## otherwise clean Si(001)-2×1, with its top layer of Ge, reaction Ga(C2H5)2* → GaC2H5* + H* + C2H4(g) (β-hydride elimination; the group's β H atom goes to a surface Ge atom that is three or more bonds from its site) at the two atoms of one dimer (Ge-Ga(C2H5)2 and Ge-H), 2.36 nm² cell
r2SCAN+rVV10 results
remark: the surface rearranged as it relaxed
saddle-point distance R(H···Ge) of the bond formed in the reaction: 1.64 Å
TS bond length of the scissile C-H bond: 1.59 Å
interatomic Ga-C distance at the TS for the shorter of two bonds that break: 2.31 Å
transition-state Ga-C bond length, longer of the two bonds broken: 3.32 Å
lower limit for the imaginary reaction-coordinate frequency of the activated complex: 554 1/cm

## otherwise clean Ge(001)-2×1, reaction Si2H5* → SiH(SiH3)* + H* (decomposition of an adsorbed fragment; the group's H moves to a surface Ge atom that is bonded to its site, and its Si atom bonds to a surface Ge atom that is bonded to its site) at neighbouring atoms of two dimers in one row (Ge-Si2H5 and Ge-H), 2.56 nm² cell
r2SCAN+rVV10 results
TS distance between the H and Ge atoms that become bonded: 1.60 Å
TS distance between the Si and Ge atoms that become bonded: 2.59 Å
TS bond length of the Si–H bond that is cleaved: 2.20 Å
lower bound on the size of the imaginary frequency along the reaction coordinate at the TS: 263 1/cm